Computed values

- OH-terminated amorphous SiO2 (4.1 OH nm⁻²), tetrakis(dimethylamido)hafnium adsorbed on a full inhibitor layer of bis(dimethylamino)dimethylsilane (bound by SiMe2(NMe2)2 + H* → SiC4H12N* + C2H7N; 2.1 per nm²), 1.45 nm² surface unit cell: ωB97M-V//r2SCAN+rVV10 (remark: not checked against measurements; one patch of a glass that a learned potential made; the slab has a lower form) energy change on adsorption of the intact molecule (negative if bound) -0.85 eV